Calculated properties

With LDA, we obtain for Zr4AsSe2S3 in C2/m a density of states within about 0.4 eV of the Fermi level of 0.425 states/eV per atom.
With GFN1-xTB (tight binding), we obtain for TiSe in Pnma a density of states within about 0.4 eV of the Fermi level of 3.296 states/eV per atom.
With HSE06+D3(BJ), we obtain for NbSn2S5Se in P1 a density of states within about 0.4 eV of the Fermi level of 0.170 states/eV per atom.
Calculations on Ag2CuSbSe4 in I-42m with AM05 yield a density of states within about 0.4 eV of the Fermi level of 0.354 states/eV per atom.
Calculations on ScCo6Ge6 in P6/mmm with GGA-PBEsol yield a density of states within about 0.4 eV of the Fermi level of 0.689 states/eV per atom.
Calculations on Ca2Pd3Au in R-3m with HSE12s yield a density of states within about 0.4 eV of the Fermi level of 0.295 states/eV per atom.
Calculations on a neutral Se interstitial in CaCu2Sb2O4Se2 in I4/mmm (44-atom cell) with N12 yield a density of states within about 0.4 eV of the Fermi level of 0.290 states/eV per atom.
Calculations on Ti4Mo2CoNi in I4/mmm with LDA (VWN) yield a density of states within about 0.4 eV of the Fermi level of 0.942 states/eV per atom.
Calculations on TiNb2Ga4 in I4/mmm with mBEEF yield a density of states within about 0.4 eV of the Fermi level of 0.395 states/eV per atom.
Calculations on TaSnSe4 in C2/m with rVV10 yield a density of states within about 0.4 eV of the Fermi level of 0.389 states/eV per atom.
With rev-vdW-DF2, we obtain for the point defect Al_Zn in HfZrZn4 in F-43m (on 1 of 16 sublattice sites) a density of states within about 0.4 eV of the Fermi level of 0.925 states/eV per atom.
With OFR2, we obtain for the point defect Sc_Ca in 6R-calcium disilicide in R-3m (on 1 of 8 sublattice sites) a density of states within about 0.4 eV of the Fermi level of 0.261 states/eV per atom.
Calculations on the point defect Bi_Sb in A15 V3Sb (on 1 of 8 sublattice sites) with optB88-vdW yield a density of states within about 0.4 eV of the Fermi level of 0.874 states/eV per atom.
Calculations on the point defect Au_Cu (next to 6 Al and 6 Cu) in AgCu4Al3 in P3m1 (Au doping level: 6.25%) with HSE yield a density of states within about 0.4 eV of the Fermi level of 0.230 states/eV per atom.
With HSE, we obtain for CaIn5O8 in F-43m a density of states within about 0.4 eV of the Fermi level of 0.094 states/eV per atom.
Calculations on the neutral point defect V_Sn (site 1 of 3) in Ca2RhIr3Sn4 in P-4m2 (30-atom simulation cell) with r2SCAN+SOC yield a density of states within about 0.4 eV of the Fermi level of 0.468 states/eV per atom.
Calculations on the neutral point defect Ti_Zn in Ti2ZnAl in P4/mmm (32-atom simulation cell) with GGA-PBEsol yield a density of states within about 0.4 eV of the Fermi level of 0.974 states/eV per atom.
Calculations on a neutral Al vacancy in LaYGa2Al2 in P-3m1 (24-atom cell) with HSE yield a density of states within about 0.4 eV of the Fermi level of 0.478 states/eV per atom.
With GGA-PBEsol, we obtain for Hf4CrN3 in P63/mmc a density of states within about 0.4 eV of the Fermi level of 0.496 states/eV per atom, a spin polarisation near the Fermi level of 5.36 % and a largest spin moment on one atom of 2.386 μB.
Calculations on the neutral point defect V_O in Ba2HfFeO6 in Fm-3m (30-atom simulation cell) with GGA-PBEsol (remark: doubtful: the cells may be in different spin or electronic states, so their differences needn't come from the stated change) yield a density of states within about 0.4 eV of the Fermi level of 0.337 states/eV per atom, a spin polarisation near the Fermi level of -39.88 %, a net spin moment of the cell of 11.53 μB and a largest spin moment on one atom of 3.278 μB.
With r²SCAN, we obtain for Se substituting for Cl in KCuFCl2 in I4/mcm (1 in 12) a density of states within about 0.4 eV of the Fermi level of 0.369 states/eV per atom.
With HSE, we obtain for the neutral point defect V_Zn in Sr2RhZn in R3m (28-atom simulation cell) a density of states within about 0.4 eV of the Fermi level of 0.495 states/eV per atom.
With r2SCAN+D3(BJ), we obtain for the neutral point defect V_In in La2ZnIn in P4/mmm (32-atom simulation cell) a density of states within about 0.4 eV of the Fermi level of 0.847 states/eV per atom.
Calculations on Y5Si3 in P63/mcm with OFR2 yield a density of states within about 0.4 eV of the Fermi level of 0.615 states/eV per atom.